Calculated properties

Calculations on WReS4 (#6) with PBE+D3(BJ) yield a mean spacing of the layers of 6.025 Å.
With optB86b-vdW, we obtain for PtSSe (#12) (remark: doubtful) a density of states within about 0.2 eV of the Fermi level of 0.122 states/eV per atom.